We ran DFT (PBEsol) on a neutral Co vacancy (4-fold site) in Co9B2Si4 (space group I-42m) (30-atom cell) and found that its DOS near E_F (about ±0.4 eV) is 0.864 states/eV per atom, its spin polarisation in the vicinity of the Fermi level is -7.36 %, its total magnetic moment per cell is 2.708 μ_B and its maximum atom-resolved spin moment is 0.305 μ_B.

When La₈Bi₂As₃PTe₂ (space group C2/m) is calculated with DFT (PBEsol), the DOS near E_F (about ±0.4 eV) is 0.344 states/eV per atom, the polycrystalline shear modulus in the Voigt-Reuss-Hill approximation is 35.83 GPa, the polycrystalline Young's modulus (Hill) is 90.85 GPa, the highest Gamma-point phonon wavenumber of the calculated cell is 222.4 cm-1, the ΔE_mix vs. P2/m La₄BiAs₂Te and P2/m La₄BiP₂Te is 0.914 meV per atom and the VRH Poisson's ratio is 0.268.

When CaMgCu (space group Pbcm) is calculated with r2SCAN meta-GGA, the DOS near E_F (about ±0.4 eV) is 0.481 states/eV per atom.

When aluminum diboride (space group P6/mmm) is calculated with SG4, the DOS near E_F (about ±0.4 eV) is 0.126 states/eV per atom.

When Cl substituting for S (4-fold site) in Zr5S8 (space group R-3m) (1 in 32) is calculated with r2SCAN+SOC (remark: doubtful: the cells may differ in a second way, such as a distortion that only some of them made, so their differences needn't come from the stated change), the DOS near E_F (about ±0.4 eV) is 0.352 states/eV per atom.

When Rb substituting for Ba in Ba2MnO4 (space group I4/mmm) (1 in 10) is calculated with r2SCAN meta-GGA (remark: not the ground state), the DOS near E_F (about ±0.4 eV) is 0.474 states/eV per atom, the spin polarisation in the vicinity of the Fermi level is 39.95 %, the total magnetic moment per cell is 14.04 μ_B and the maximum atom-resolved spin moment is 2.543 μ_B.

When an Ir-for-Pt substitution (Ir_Pt) (next to 8 Pt and 4 V) in V₂Pt₃ (space group I4/mmm) (1 out of 15) is calculated with optB88-vdW, the DOS near E_F (about ±0.4 eV) is 0.832 states/eV per atom.

When Ta5B2Si (space group Fmmm) is calculated with r2SCAN meta-GGA, the DOS near E_F (about ±0.4 eV) is 0.306 states/eV per atom.